First-principles data

With r2SCAN+rVV10, we obtain for NaHgSb in P63mc a ρλ along the worst axis of 393 ×10⁻¹⁶ Ω m². Calculations on orthorhombic Fe₆NiRh in Cmmm, orthorhombic with r²SCAN yield a ρλ along the worst axis of 14.3 ×10⁻¹⁶ Ω m² and a spin polarisation of the current of 86 %. Calculations on tetragonal Hf₄FeNi in I422, tetragonal with r²SCAN yield a ρλ along the worst axis of 20.3 ×10⁻¹⁶ Ω m². Calculations on tetragonal Zr₄NbFe₅ in P4/mmm, tetragonal with r²SCAN yield a ρλ along the worst axis of 25.0 ×10⁻¹⁶ Ω m². With r²SCAN, we obtain for orthorhombic CoRu₄Ir in Amm2, orthorhombic a ρλ along the worst axis of 19.4 ×10⁻¹⁶ Ω m². Calculations on rhombohedral BaAg₈Se₆ in R-3, rhombohedral with r2SCAN+rVV10 yield a ρλ along the worst axis of 116 ×10⁻¹⁶ Ω m². With r²SCAN, we obtain for orthorhombic La₂RhSi₃ in Fmmm, orthorhombic a ρλ along the worst axis of 68.0 ×10⁻¹⁶ Ω m². Calculations on tetragonal Ta₄Mo₃Cr in P4/mmm, tetragonal with r²SCAN yield a ρλ along the worst axis of 12.3 ×10⁻¹⁶ Ω m² and a spin polarisation of the current of 1 %.